DFT (r2SCAN) gives Mg17HgSi9 [No. 157] a density of 2.51 g/cm³, an energy above competing phases of 27 meV/atom and a cohesive energy of 2.82 eV/atom.
optB86b-vdW gives In3Se4 [No. 166] a density of 6.16 g/cm³, an energy above competing phases of -14 meV/atom and a states at Fermi level of 0.16 per eV per atom.